{"formula": "Mg2Cd3ZnO6", "sg": "P2/m, no. 10", "case": "uniaxially strained by -1.5% along [010]", "xc": "r²SCAN", "distance from oxygen to the furthest atom in its first coordination sphere [Å]": 2.541, "average lateral strain [%]": 0.465}
{"formula": "fergusonite LuNbO4", "sg": "C2/c, no. 15", "case": "uniaxially strained by +2% along [010]", "xc": "HSE06", "distance from oxygen to the furthest atom in its first coordination sphere [Å]": 1.911, "average lateral strain [%]": -0.380}
{"formula": "C2N4O4S3", "sg": "C2/c, no. 15", "case": "3 GPa", "xc": "HSE06+D3", "distance from oxygen to the furthest atom in its first coordination sphere [Å]": 1.228, "volumetric change [%]": -15.54}
{"formula": "LiH3O2", "sg": "C2/m, no. 12", "case": "+0.75% (001) biaxial strain", "xc": "HSE06+D3", "distance from oxygen to the furthest atom in its first coordination sphere [Å]": 1.003, "strain along the (001) plane normal [%]": -0.763}
{"formula": "CaCu2O3", "sg": "Pmmn", "case": "+0.5% biaxial strain in the (001) plane", "xc": "r²SCAN", "distance from oxygen to the furthest atom in its first coordination sphere [Å]": 2.050, "strain along the (001) plane normal [%]": -0.580}
{"formula": "NiGeO2", "sg": "P1, no. 1", "case": "2 GPa", "xc": "PBEsol", "distance from oxygen to the furthest atom in its first coordination sphere [Å]": 2.056, "volumetric change [%]": -7.513}
{"formula": "Sc2O3", "sg": "Pbca", "case": "+3.6% biaxial strain in the (100) plane", "xc": "HSE06", "distance from oxygen to the furthest atom in its first coordination sphere [Å]": 2.306, "strain along the (100) plane normal [%]": -2.697}
{"formula": "Ca2RuO4", "sg": "Cmce, no. 64", "xc": "r²SCAN", "distance from oxygen to the furthest atom in its first coordination sphere [Å]": 2.275}
{"formula": "moganite (SiO2)", "case": "+0.8% (010) biaxial strain", "xc": "r²SCAN", "distance from oxygen to the furthest atom in its first coordination sphere [Å]": 1.622, "strain along the (010) plane normal [%]": 0.059}